Simulation summary

hybrid DFT (HSE06) run on Ba2Sr7, (10-11)-oriented film, thickness ≈ 10 Å, indexed as {811} in the underlying cubic cell, Ca substituted for the outermost Sr finished: work function = 2.5 eV
DFT (LDA) run on MgZrSb(001) slab [P4/nmm, #129], film 14.7 angstroms in thickness finished: work function = 4.0 eV